Calculated properties

r2SCAN meta-GGA run on Sc2HfZr4 [R3m] finished: calculated band gap with spin-orbit coupling = 0.00 eV
r²SCAN+rVV10 run on Ga2GePo [I-42d] finished: calculated band gap with spin-orbit coupling = 0.00 eV
r2SCAN meta-GGA run on Ta₃Nb₄Co₆ [No. 166] finished: calculated band gap with spin-orbit coupling = 0.00 eV
r2SCAN meta-GGA run on Rh3Pt4 [Immm] finished: calculated band gap with spin-orbit coupling = 0.00 eV
r2SCAN meta-GGA run on Pd₂AgAu [No. 74] finished: calculated band gap with spin-orbit coupling = 0.00 eV
r2SCAN meta-GGA run on ScHfIrGa [No. 99] finished: calculated band gap with spin-orbit coupling = 0.00 eV
r²SCAN+rVV10 run on Ba₂YMg₂Bi₄ [No. 12] finished: calculated band gap with spin-orbit coupling = 0.00 eV
r2SCAN meta-GGA run on MgW₂Rh₉ [No. 123] finished: calculated band gap with spin-orbit coupling = 0.00 eV
r2SCAN meta-GGA run on Sc₂AuSe [No. 63] finished: calculated band gap with spin-orbit coupling = 0.00 eV
r2SCAN meta-GGA run on Pd5Bi6 [Immm] finished: calculated band gap with spin-orbit coupling = 0.00 eV
HSE06 hybrid DFT run on LiInSbS₄ [No. 74] finished: calculated band gap with spin-orbit coupling = 0.00 eV
r²SCAN+rVV10 run on ZrAt2Cl [Cmcm] finished: calculated band gap with spin-orbit coupling = 0.00 eV